Calculations on substitutional chromium on the yttrium site (Cr(Y)) in yttrium aluminum garnet (YAG) (each chemical potential set to the energy per atom of the pure element) with rev-vdW-DF2 with HSE06 band edges (remark: not checked against measurements) yield a formation energy with Fermi level in mid gap of 6.09 eV and a most stable charge with Fermi level in mid gap of 0.00 e. With HSE06 ΔSCF on r2SCAN+rVV10 geometries, we obtain for a C atom (bonded to 3 H and C; one of 3 alike) of intact adsorbed tBuNH2 on hydroxylated (-111) face of monoclinic-phase HfO2 bearing 2.3 terminal and 2.3 bridging OH groups per square nanometer (surface concentration Γ = 0.76 nm⁻²) (remark: its lab check passed, but had no case like this) a core-level C 1s binding energy (from the vacuum level of the adsorbate-free surface, calibrated to one measured line) of 290.20 eV.